First-principles data

Formula	Space group	System	Theory	Remark	Result
WPd2	I4/mmm	neutral Pd vacancy, 27-atom cell	r2SCAN	-	mean radial displacement of the defect's first coordination shell (positive outward) -0.024 angstrom; max. displacement of host atoms 0.076 angstrom
Cr₆MgP₄	P6̄m2	neutral chromium monovacancy (VCr) (4-fold site), 33 atoms per supercell	PBEsol	-	mean radial displacement of the defect's first coordination shell (positive outward) -0.025 angstrom; max. displacement of host atoms 0.192 angstrom
AsGa₂P	Pmc2₁	neutral gallium monovacancy (VGa) (site 3 of 4), 32 atoms per supercell	r2SCAN	-	mean radial displacement of the defect's first coordination shell (positive outward) -0.131 angstrom; max. displacement of host atoms 0.224 angstrom
MoSSe₇W₃	Pm	neutral selenium monovacancy (VSe) (site 2 of 7), 24 atoms per supercell	r2SCAN+rVV10	-	mean radial displacement of the defect's first coordination shell (positive outward) -0.057 angstrom; max. displacement of host atoms 0.069 angstrom
P₃Tc₂	C2/m	neutral phosphorus monovacancy (VP) (site 3 of 3), 30 atoms per supercell	r2SCAN	-	mean radial displacement of the defect's first coordination shell (positive outward) 0.061 angstrom; max. displacement of host atoms 0.196 angstrom
Co₄Hf₃Si₄	Immm	neutral cobalt on the hafnium site (CoHf) (6-fold site), 33 atoms per supercell	PBEsol	-	mean radial displacement of the defect's first coordination shell (positive outward) -0.112 angstrom; max. displacement of host atoms 0.174 angstrom
Ti4Ru5Si	P4/mmm	neutral Si-on-Ru antisite (site 3 of 3), 40-atom cell	r2SCAN	doubtful: the result may have an error that comes from the set-up or the analysis	mean radial displacement of the defect's first coordination shell (positive outward) 0.010 angstrom
CoCuSnBi	P3m1	neutral Cu vacancy, 36-atom cell	r2SCAN	-	mean radial displacement of the defect's first coordination shell (positive outward) -0.036 angstrom; max. displacement of host atoms 0.111 angstrom